## wurtzite GaN (P6₃mc, No. 186), H interstitial, charge 0, spin 1/2, about C3v symmetry, nucleus: Ga with 4 N at 1.94 to 1.96 Å, 3.8 Å from the atom with the most spin, mean of 3 alike
PBEsol on HSE06 geometries results
remark: this charge is never the stable one; rough, as it's sensitive to the k-mesh; the isotropic part lacks core polarization
isotropic ⁶⁹Ga hyperfine coupling a: 18.5 MHz
axial ⁶⁹Ga hyperfine coupling b (A∥ = a + 2b): 1.14 MHz